| Compound | Symmetry | System | Theory | Remark | Result |
|---|---|---|---|---|---|
| gaseous Fe(OAc)3 | - | name: tris(acetato)iron | ωB97M-V//ωB97X-D3(BJ) | - | spin degeneracy of the electronic ground state 6 |
| a regular Al-O bond near the interface of Al2O3 on As-terminated In0.5Ga0.5As(001) | - | 1.7 Å into the amorphous Al2O3 from interface 1, the upper As-terminated (001) face of In0.5Ga0.5As against Al2O3, total charge 0, reaction: Al-O + H2 → Al-H + H-O | DFT (r2SCAN) | one path at one site in one model; may include a change elsewhere in the stack; not checked against measurements | activation barrier in the forward direction 0.97 eV; backward barrier 1.55 eV; energy difference between final and initial states, E_f − Ei -0.58 eV |
| amorphous InGaZnO4 with 6.9 OH per nm² | - | reaction O-SiMe2(NMe2)* + H2O → O-SiMe2(OH)* + HNMe2 (co-reactant's ligand exchange; following O-H* + SiMe2(NMe2)2 → O-SiMe2(NMe2)* + HNMe2; the grafted Si is bonded to one O of the surface), 1.16 nm² cell | rev-vdW-DF2//r2SCAN+rVV10 | r2SCAN+rVV10 missed its lab check on barriers; a higher saddle may lie on the way; one patch of a glass that a learned potential made | activation barrier from an intermediate 0.98 eV; saddle-point energy relative to the reactant asymptote 0.20 eV; reverse reaction barrier, measured from an intermediate 0.18 eV |
| zinc-blende AlAs | F-43m | interstitial Mg, in the lowest form on its migration path | DFT-PBEsol | not checked against measurements | triply degenerate eigenvalue of the elastic dipole tensor (q = +2, EF = Ev, > 0 for dilatation of the crystal) 7.5 eV |
| a free-standing (01-11) film of 6 cation layers cut from hexagonal (P-3m1) La2O3 | - | indexed on a 3.9 × 3.9 × 6.1 Å cell, 2×1 cell, with 2 × (O added as a peroxide) on each face per 55 Å² cell | r2SCAN+rVV10 | not checked against measurements | percentage change from bulk in the separation of cation layers 1 and 2 (labelled from the surface inwards, mean of upper and lower faces) 2.3 %; percentage change from bulk in the separation of cation layers 2 and 3 (labelled from the surface inwards, mean of upper and lower faces) 0.5 %; percentage change from bulk in the separation of cation layers 3 and 4 (labelled from the surface inwards, mean of upper and lower faces) -0.3 % |
| gas-phase dissociative electron attachment e⁻ + HfH(NMe2)2 → HfH(NMe2)⁻ + NMe2 | - | - | B2GP-PLYP-D3(BJ)//ωB97X-D3(BJ) | not checked against measurements; spin-contaminated | Eth (thermochemical, 0 K) 4.01 eV |
| elementary step RhCl2* → RhCl* + Cl* on RhAl(110) (Al/Rh termination, AlCl precoverage 5.9 nm⁻²) | - | supercell area of 1.01 nm² | RPBE//rev-vdW-DF2 | this method puts whole depositions too far uphill; the layer rearranges into a higher form than its reference, and a lower one may exist; an adsorbed state may be short-lived | energy of reaction with all species adsorbed separately -2.83 eV |
| Sb solute at the Σ9(114)[1-10] STGB in bcc Mo | - | 0.84 nm² per solute atom | RPBE | only its sign in r2SCAN was checked against measurements | Rice-Wang ΔW_sep per solute, no solute migration to a better surface site after cleavage (< 0 embrittling) -1.53 eV |